Simulation summary

Pt₃NiS₈ [R3̄m], (101̄0)-plane biaxial strain: +2.4%, cell clamped out of plane by r2SCAN+D3(BJ) -> ΔE vs. the undeformed cell 7.767 meV per atom, mean in-plane stress (negative in compression) 2.706 GPa
Rb₂Al₂BiAsH₂ [Pm], -2.4% [010] uniaxial strain by DFT-PBEsol -> ΔE vs. the undeformed cell 2.589 meV per atom, stress along the uniaxial loading direction (positive for tension) -1.335 GPa
Nb₂TiMo [P4/mmm], -0.5% [001] uniaxial strain by CHGNet 0.3.0 (machine-learned potential) -> ΔE vs. the undeformed cell 0.090 meV per atom, stress along the uniaxial loading direction (positive for tension) -0.328 GPa
Sn7S2Se2Te3 [R-3m], -2.4% biaxial strain in the (0001) plane by DFT (r2SCAN) -> ΔE vs. the undeformed cell 7.475 meV per atom, mean in-plane stress (negative in compression) -1.766 GPa
B2 NiMn [Pm-3m], +1% biaxial strain in the (001) plane, other dimensions held by MACE-MPA-0 (machine-learned potential) -> ΔE vs. the undeformed cell 2.599 meV per atom, mean in-plane stress (negative in compression) 3.234 GPa
bismuth tungsten oxide [Aea2], under biaxial strain of +1% in the (100) plane by MACE-MPA-0 (machine-learned potential) -> ΔE vs. the undeformed cell 1.061 meV per atom, mean in-plane stress (negative in compression) 1.115 GPa
ZrTa5B6 [C2/m], -2% biaxial strain in the (001) plane by PET-MAD-S 1.6 (machine-learned potential) -> ΔE vs. the undeformed cell 15.20 meV per atom, mean in-plane stress (negative in compression) -10.06 GPa
beta-MoB [Cmcm], -1.6% uniaxial strain along [010] by PET-MAD-S 1.6 (machine-learned potential) -> ΔE vs. the undeformed cell 2.718 meV per atom, stress along the uniaxial loading direction (positive for tension) -5.479 GPa
chalcopyrite silver aluminium diselenide, under biaxial strain of +1% in the (001) plane by SevenNet-l3i5 (machine-learned potential) -> ΔE vs. the undeformed cell 0.741 meV per atom, mean in-plane stress (negative in compression) 0.468 GPa
WGeO₄ [Pnna], (001)-plane biaxial strain: +2%, cell clamped out of plane by DFT-PBEsol -> ΔE vs. the undeformed cell 6.070 meV per atom, mean in-plane stress (negative in compression) 3.900 GPa
Sn₂TiO₄ [P4₂/mbc], (001)-plane biaxial strain: +4.5%, cell clamped out of plane by PET-OMat-S (machine-learned potential) -> ΔE vs. the undeformed cell 18.51 meV per atom, mean in-plane stress (negative in compression) 4.672 GPa
AlInB₈P₆Sb₄ [Pm], -2% [010] uniaxial strain by DFT-PBEsol -> ΔE vs. the undeformed cell 3.870 meV per atom, stress along the uniaxial loading direction (positive for tension) -3.548 GPa
In₂GaS [Cmcm], (010)-plane biaxial strain: -3%, cell clamped out of plane by DFT-PBEsol (remark: doubtful) -> ΔE vs. the undeformed cell 16.32 meV per atom
TiCu₂Al [P6₃/mmc], (0001)-plane biaxial strain: +1.5%, cell clamped out of plane by PET-OMat-S (machine-learned potential) -> ΔE vs. the undeformed cell 6.120 meV per atom, mean in-plane stress (negative in compression) 4.452 GPa
Ca₄GeTe₂S₃ [C2], -2.4% strain along [100], no Poisson relaxation by SevenNet-l3i5 (machine-learned potential) -> ΔE vs. the undeformed cell 4.243 meV per atom, stress along the uniaxial loading direction (positive for tension) -2.162 GPa
Bi8O8Te3S [P4/mmm], +4.5% shear strain between [110] and [001] by DFT (r2SCAN) -> ΔE vs. the undeformed cell 1.516 meV per atom, stress in shear 0.692 GPa
TiNbNi2Zn2 [P-3m1], +1.5% biaxial strain in the (0001) plane by SevenNet-l3i5 (machine-learned potential) -> ΔE vs. the undeformed cell 5.360 meV per atom, mean in-plane stress (negative in compression) 4.119 GPa
Sn₈S₄SeTe₃ [C2/m], -1% [001] uniaxial strain by MACE-MPA-0 (machine-learned potential) -> ΔE vs. the undeformed cell 0.307 meV per atom, stress along the uniaxial loading direction (positive for tension) -0.343 GPa
Ga₄Al₄Se₇S [P3m1], under biaxial strain of +1.5% in the (0001) plane by PET-MAD-S 1.6+D3(BJ) (machine-learned potential) -> ΔE vs. the undeformed cell 4.035 meV per atom, mean in-plane stress (negative in compression) 1.735 GPa
CrSi [P213], -1.5% biaxial strain in the (111) plane by DFT (r2SCAN) (remark: doubtful) -> ΔE vs. the undeformed cell 7.677 meV per atom
Sr₂VGeO₆ [Fm3̄m], +2.25% shear, axes [001] and [110] by PET-OMat-S (machine-learned potential) -> ΔE vs. the undeformed cell 1.680 meV per atom, stress in shear 2.430 GPa
In3Ga4P3Sb4 [R3m], +2.25% uniaxial strain along [0001], other dimensions held by PET-MAD-S 1.6 (machine-learned potential) -> ΔE vs. the undeformed cell 4.691 meV per atom, stress along the uniaxial loading direction (positive for tension) 2.394 GPa
CoPtNi [P3m1], (112̄0)-plane biaxial strain: +3%, cell clamped out of plane by DFT-PBEsol (remark: doubtful) -> ΔE vs. the undeformed cell 35.68 meV per atom
Ta2TiSi3C6 [P3m1], +3% biaxial strain in the (11-20) plane by DFT-PBEsol -> ΔE vs. the undeformed cell 26.98 meV per atom, mean in-plane stress (negative in compression) 11.86 GPa